| Compound | Space group | experiment | Theory | Mass density [g/cm3] | Average nearest-neighbor distance ⟨d_NN⟩ [Å] | Unit-cell parameter a [Å] | Mean distance between the silver site and the 8 closest atoms [Å] |
|---|---|---|---|---|---|---|---|
| Ag | Im-3m | Ag (cubic close-packed, Fm-3m): density = 10.5 g/cm³ | GGA-PBE | 9.958 | 2.859 | 3.301 | 2.859 |